First-principles data

- O-vacancy defect near the interface of an amorphous SiO₂ film on amorphous InGaZnO₄ (model #2), 6.6 Å into the amorphous InGaZnO4 from interface 1, total charge 0, reaction: the O vacancy + H2 → 2 H on its cations: r2SCAN+rVV10 (remark: one path at one site in one model; not checked against measurements) ΔE‡ (forward) 1.14 eV, barrier height for the reverse reaction 1.80 eV, reaction energy -0.66 eV
- α-cristobalite SiO2(101) with 4.9 single silanols per nm², etch step (*O)3SiBr + H2O(g) → (*O)2SiBr(OH) + *OH (H2O breaking the Si-O back bond), 1.63 nm² cell: HSE06-D3(BJ)//r2SCAN+rVV10 calculated band gap of the thin slab before the reaction step, including surface states 7.19 eV, E_HOMO (slab, before reaction, vs. vacuum) -8.63 eV, E_LUMO (slab, before reaction, vs. vacuum) -1.44 eV, calculated band gap of the thin slab with adsorbed products, including surface states 7.18 eV